Compound, Symmetry, System, Method, Remark, Result
Cd5Ni2Zr, "I4/mmm, no. 139", at the lattice parameters of ZrNi2Al5, SOGGA, -, N(E) within ~0.2 eV of EF 0.624 states/eV per atom
Ba2Se4Tc, "I4/mmm, no. 139", +1.2% isotropic strain within the (100) plane, r2SCAN meta-GGA, -, N(E) within ~0.2 eV of EF 0.563 states/eV per atom; total energy per atom referenced to zero strain 1.867 meV atom⁻¹; average in-plane stress (tensile positive) 0.927 GPa
AlAuB4, "P6/mmm, no. 191", -, r2SCAN meta-GGA, -, N(E) within ~0.2 eV of EF 0.148 states/eV per atom
CuNi2Sn, "Fm-3m, no. 225", +1.5% axial strain along [001] at fixed cross-section, DFT (PBEsol), -, N(E) within ~0.2 eV of EF 0.549 states/eV per atom; mean Fermi velocity ⟨vF⟩ 6.126 10⁵ m/s; total energy per atom referenced to zero strain 1.432 meV atom⁻¹; uniaxial stress (tension positive) 2.457 GPa
AlCuNiTi, "P-3m1, no. 164", at the lattice parameters of HfNiCuAl, HSE06 hybrid DFT, -, N(E) within ~0.2 eV of EF 0.403 states/eV per atom
MnFe3Ga4, P4/mmm, on the lattice of MnFe3Al4, DFT (PBEsol), -, "N(E) within ~0.2 eV of EF 0.965 states/eV per atom; spin polarization near the Fermi level -64.50 %; largest local spin magnetic moment μ_spin 2.199 μ_B; E_MCA (positive: easy axis, negative: easy plane) 0.043 meV atom⁻¹; magnetocrystalline anisotropy energy density (positive for an easy axis) 0.580 MJ/m³; orbital moment of the most magnetic element 0.036 μ_B"
Hg3PdGa2Al3, P-62m, on the lattice of Mg3PdGa2Al3, r2SCAN meta-GGA, -, N(E) within ~0.2 eV of EF 0.342 states/eV per atom; elastic tensor component C11 113.8 GPa; elastic tensor component C12 115.9 GPa; elastic tensor component C13 93.41 GPa; elastic tensor component C33 117.5 GPa; elastic tensor component C44 -4.65 GPa
Zr3Ga4, Immm, -, OFR2, -, N(E) within ~0.2 eV of EF 0.445 states/eV per atom
Co4GaNi3, "I4/mmm, no. 139", +1% isotropic strain within the (001) plane, r2SCAN meta-GGA, -, N(E) within ~0.2 eV of EF 0.840 states/eV per atom; spin polarization near the Fermi level -65.47 %; largest local spin magnetic moment μ_spin 1.824 μ_B
In5P2Sb3, Immm, +2.25% shear strain between [100] and [001], optB88-vdW, -, N(E) within ~0.2 eV of EF 0.559 states/eV per atom
Ba2CoO6Os, "Fm-3m, no. 225", -, DFT (PBEsol), not the ground state, N(E) within ~0.2 eV of EF 0.822 states/eV per atom; spin polarization near the Fermi level 22.28 %; Hill-averaged shear modulus GH 58.56 GPa; isotropic Young's modulus in the Voigt–Reuss–Hill (VRH) scheme 155.6 GPa; largest local spin magnetic moment μ_spin 2.547 μ_B; ν (Hill average) 0.329
Ir5Ni3, I-4m2, -, r2SCAN-L, -, N(E) within ~0.2 eV of EF 1.639 states/eV per atom
F5In2Pd, "P4/mmm, no. 123", "(001) plane strained biaxially by +2%, remaining dimensions unchanged", AM05, -, N(E) within ~0.2 eV of EF 0.065 states/eV per atom
IrPd3, Pm-3m, -, DFT-LDA, -, N(E) within ~0.2 eV of EF 1.325 states/eV per atom
AlS3Y4, "I4/mmm, no. 139", -, vdW-DF3-opt1, -, N(E) within ~0.2 eV of EF 0.299 states/eV per atom
In2O4SiZn, "C2/m, no. 12", -, DFT (PBEsol), -, N(E) within ~0.2 eV of EF 0.033 states/eV per atom
GeNa4Si3, "Pmm2, no. 25", +0.5% isotropic strain within the (010) plane, r2SCAN-L, -, N(E) within ~0.2 eV of EF 0.276 states/eV per atom
Co3SiZn2, "P-3m1, no. 164", -, optPBE-vdW, -, N(E) within ~0.2 eV of EF 0.420 states/eV per atom
Ga3InNPSb2, "Pmm2, no. 25", -, r2SCAN meta-GGA, -, N(E) within ~0.2 eV of EF 0.159 states/eV per atom
Hf3Te2, "I4/mmm, no. 139", -, DFT-LDA, -, N(E) within ~0.2 eV of EF 0.504 states/eV per atom
GeMoO2, "P3m1, no. 156", at the lattice parameters of MoSnO2, HSE06 hybrid DFT, -, N(E) within ~0.2 eV of EF 0.348 states/eV per atom; mean Fermi velocity ⟨vF⟩ 6.548 10⁵ m/s
BPd6Sc2, "Fm-3m, no. 225", -, HSE06 hybrid DFT, -, N(E) within ~0.2 eV of EF 0.519 states/eV per atom
GeMo2Ru2Si3, "P4mm, no. 99", -, vdW-DF-cx, -, N(E) within ~0.2 eV of EF 0.634 states/eV per atom
dizirconium silicide, "I4/mcm, no. 140", -1.2% uniaxial strain parallel to [110], DFT (PBEsol), -, N(E) within ~0.2 eV of EF 0.561 states/eV per atom; total energy per atom referenced to zero strain 1.945 meV atom⁻¹; uniaxial stress (tension positive) -2.459 GPa